* α-cristobalite SiO2(101) with 4.9 single silanols per nm², etch step (*O)3Si(SH) + HCl(g) → (*O)3SiCl + H2S(g) (HCl replacing SH), 1.63 nm² cell: RPBE//r2SCAN+rVV10 (remark: not checked against measurements) adsorption energy before reaction (negative if bound) -0.13 eV
* H adatom on Si-terminated IrSi(011) (b < a < c setting) with 2.5 CH$_{2}$CHCH$_{2}$ nm⁻² preadsorbed, surface cell area 1.57 nm²: rev-vdW-DF2 shortest bond from adsorbate H to surface Ir 1.60 Å
* monoclinic ordered Sc$_{0.125}$Al$_{0.875}$N in Cm, Sr substituting for Al, ordered compound, not a random alloy, Wyckoff site 2a, 4 × N at d$_{avg}$ = 1.91 Å: DFT-r2SCAN (remark: the spin is unsure) unpaired electrons (charge 0) 1, unpaired electrons (charge -1) 0.0
* α-aluminum(III) oxide in R-3c, Mg substituting for Al neighboring Y substituting for Al, charge +2, spin 3/2, about C1 symmetry, nucleus: Al with 6 O at 1.83 to 2.00 Å, 1.89 Å from the atom with the most spin: r2SCAN on HSE06 geometries quadrupole coupling eQVzz/h of ²⁷Al -2.79 MHz, net spin on the atom (in its Voronoi cell) -0.008 electrons
* cubic platinum dialuminide in Fm-3m, site-exchange disorder, long-range order parameter S = 0.00, with 1 fully ordered and 0 fully disordered: r2SCAN on PBEsol geometries (remark: the lattice partly rebuilt itself on relaxing; a cell changed shape, which a film might not allow) rough share of the projected density of states at the Fermi level (on Al) 30 %, rough share of the projected density of states at the Fermi level (on Pt) 70 %
* distorted, bare (100) slab of cubic TaN, F atom (bonded to B) of intact adsorbed BF3, 0.65 nm⁻² coverage: RPBE ΔSCF on r2SCAN+rVV10 geometries (remark: not checked against measurements; the thin slab distorts; the surface is metastable, as it has a lower form; the slab is probably too thin, so it may be 0.4 eV off) core-level F 1s binding-energy shift (relative to F bonded to B in gaseous BF3, after adding the adsorbate-free surface's work function) -4.34 eV
* ferromagnetic Ni(111) with one Ni atom at a depth of 4.0 Å replaced by Sb: r2SCAN+rVV10 on rescaled rev-vdW-DF2 geometries (remark: the same calculation in rev-vdW-DF2 missed its lab check on pure metals) substitution energy (Sb taken from gaseous SbH3 minus 3/2 H2, Ni returned to ferromagnetic solid Ni) -1.21 eV
* Y atom inserted into amorphous La$_{2}$O$_{3}$, q = +3, average of the lowest-energy sites of the cells: DFT-r2SCAN (remark: a learned potential made the glass) Bader charge of Y 2.20 e, net spin moment 0.0 μB
* Ti diffusion along the Σ7 (0001) twist grain boundary in hcp Ru: RPBE (remark: the same calculation in r2SCAN missed its lab check) segregation energy from its most stable site in bulk Ru (negative if bound) -0.34 eV
* uncovered (-111) face of HfO$_{2}$ in the monoclinic phase, one impact of a neutral 5 eV H atom, impacting along the normal, with in-plane distances of 0.80 Å from O (1.2 Å below the surface top) and 1.59 Å from Hf (1.2 Å below the surface top), at 0 K: r2SCAN+rVV10 on r2SCAN geometries (remark: not checked against measurements; one trajectory, not a mean; too near zero to tell its sign) lasting energy change (of the relaxed slab holding the H and whatever left it, at rest, over the untouched slab and the free projectile) 0.14 eV
* a-InGaZnO (In:Ga:Zn = 1:3:2), Zn atom (bonded to 4 O at 1.92 to 2.06 Å), melt-quench model no. 8, without defects: LAK on r2SCAN geometries (remark: such values missed their lab check; a learned potential made the glass) quadrupole coupling C_Q of ⁶⁷Zn -18.4 MHz
* reaction MoH2Cp2* → MoH2(Cp)* + (Cp)* on Mo(110) precovered with 4.6 NH per nm², surface cell area 1.75 nm²: RPBE//rev-vdW-DF2 (remark: an adsorbate's ring lies on the surface, and has nearly left its metal) activation barrier from the adsorbed reactant 0.29 eV
* a-InGaZnO (In:Ga:Zn = 2:3:1), O atom (bonded to 4 In; 3.00 Å from the defect) at an O vacancy (charge 0; the missing O was bonded to 1 In and 2 Ga; nearest metals Ga at 1.7 Å, Ga at 1.8 Å, In at 2.6 Å, In at 3.2 Å and Zn at 3.5 Å): DFT-r2SCAN (remark: such values missed their lab check; a learned potential made the glass) quadrupole coupling C_Q of ¹⁷O 1.39 MHz, field-gradient asymmetry η 0.42
* protolytic elimination of HI from SiH$_{2}$INH$_{2}$ + NH$_{3}$ to form SiH$_{2}$(NH$_{2}$)$_{2}$ in the gas phase: ωB97M-V//ωB97X-D3(BJ) reaction enthalpy at 298 K 23.5 kJ/mol, Gibbs energy of reaction at 100 °C and 1 bar 25.0 kJ/mol, Gibbs energy of reaction at 200 °C and 1 bar 25.2 kJ/mol, Gibbs energy of reaction at 300 °C and 1 bar 25.2 kJ/mol, Gibbs energy of reaction at 400 °C and 1 bar 25.1 kJ/mol
* the reaction NH3* + O* → NH2* + OH* on Sc/Si-terminated ScSi(010) (axes c < a < b): r2SCAN+rVV10//rev-vdW-DF2 (remark: the same calculation in rev-vdW-DF2 missed its lab check; a lower minimum lies just before the saddle) activation barrier from the separately adsorbed reactants 0.37 eV
* bare Ta(110) surface, ordered monolayer of the alcohol C18H38O (R-OH → RO* + ½ H2, R = octadecyl): r2SCAN+rVV10 on rev-vdW-DF2 geometries (remark: this kind of calculation missed its lab check) packing density with the lowest energy per molecule (out of 3.72, 4.35 and 5.21) 3.72 molecules/nm²
* diamond (carbon), substitutional Ge dopant neighboring the C self-interstitial, most favourable atomic arrangement for each defect charge: DFT-HSE06 change in formation energy at a hydrostatic volume change of -1.5% (charge +1, Fermi level at the valence band top) 934 meV, change in formation energy at a hydrostatic volume change of +1.5% (charge +1, Fermi level at the valence band top) -910 meV, change in formation energy at -2% biaxial strain in the (001) plane in the most favourable orientation (charge +1, Fermi level at the valence band top) 1684 meV, change in formation energy at +2% biaxial strain in the (001) plane in the most favourable orientation (charge +1, Fermi level at the valence band top) -2324 meV, change in formation energy at -1% strain under uniaxial stress along [110] in the most favourable orientation (charge +1, Fermi level at the valence band top) 379 meV, change in formation energy at +1% strain under uniaxial stress along [110] in the most favourable orientation (charge +1, Fermi level at the valence band top) -607 meV
* tetragonal zirconium(IV) silicate in I4$_{1}$/amd, vacant O site neighboring a H interstitial, net charge +1 e: DFT-r2SCAN (remark: the H fills the vacancy) Bader charge of O (mean over 4 atoms 2.8 Å from the defect's centre) -1.48 e, Bader charge of O (mean over 2 atoms 3.1 Å from the defect's centre) -1.48 e, Bader charge of Si (one atom 3.2 Å from the defect's centre) 3.18 e, Bader charge of O (one atom 3.3 Å from the defect's centre) -1.48 e, Bader charge of Si (one atom 4.0 Å from the defect's centre) 3.18 e, Bader charge of O (one atom 4.2 Å from the defect's centre) -1.46 e
* CH$_{2}$C(CH)NH* → CH$_{2}$C(CH)N* + H* on Al/Cu-terminated θ-CuAl$_{2}$(101): rev-vdW-DF2 N-H distance in the transition state (breaking bond) 1.49 Å, magnitude of the transition state's imaginary frequency (rigid slab) 1263 cm-1, net Bader charge on the adsorbate in the transition state -2.88 e, zero-point correction to the forward barrier -0.21 eV
* single Ag adatom at a close-packed step on vicinal V(110): DFT-PBEsol (remark: the same calculation in r2SCAN+rVV10 missed its lab check on barriers) hopping barrier on the upper terrace 0.208 eV, hopping barrier along the step's foot 0.200 eV, barrier for descending the step by a hop, from its upper edge 0.648 eV, Ehrlich-Schwoebel barrier by a hop (descent saddle less terrace saddle) 0.596 eV, barrier for descending the step by exchange, from its upper edge 0.615 eV, Ehrlich-Schwoebel barrier by exchange (descent saddle less terrace saddle) 0.564 eV
* bare Si(001)-2×1 surface, reaction GeH3Cl(g) → GeH3* + Cl* (dissociative adsorption; the two halves go to facing atoms of two dimer rows) at whichever two nearby dimer atoms give the lowest path (bare Si and bare Si), 2.36 nm² surface cell: HSE06-D3(BJ)//r2SCAN+rVV10 (remark: not checked against measurements) adsorption energy before reaction (negative if bound) -0.86 eV
* missing oxygen atom with 2 added hydrogen atoms near the monolayer-MoS$_{2}$/amorphous-Al$_{2}$O$_{3}$ interface, 1.5 Å deep in a-Al$_{2}$O$_{3}$, measured from interface 1: HSE06+D3(BJ) (remark: one site in one model; includes a wider rearrangement of the stack; a lower structure may be missing; not checked against measurements) binding energy (positive if bound) relative to 2 separate atoms of interstitial H 6.5 Å into the amorphous Al2O3 (Fermi level at the CBM of monolayer MoS2) 0.36 eV
* the gas-phase ligand exchange PtHCl(CO)2 + SiH4 → PtH2(CO)2 + SiH3Cl: PW6B95-D3(BJ)//ωB97X-D3(BJ) (remark: not checked against measurements) reaction enthalpy at 298 K -40.4 kJ/mol
* a-InGaZnO (In:Ga:Zn = 3:1:1), O atom (bonded to 3 In; 2.69 Å from the defect) at interstitial H (charge -1; as H on metal; nearest metals Zn at 1.9 Å, In at 1.9 Å, In at 2.1 Å, In at 3.1 Å and In at 3.2 Å): DFT-r2SCAN (remark: not checked against measurements; a learned potential made the glass; usually not the lowest form at this charge; includes a lasting rearrangement of the glass; without the cell's charged background, about 0.2 eV higher per unit of positive charge; with the core hole its sign may differ) initial-state O 1s binding-energy shift (relative to its element's mean in the defect-free film) -0.18 eV, initial-state O 1s binding-energy shift (relative to the same atom without the defect) 0.01 eV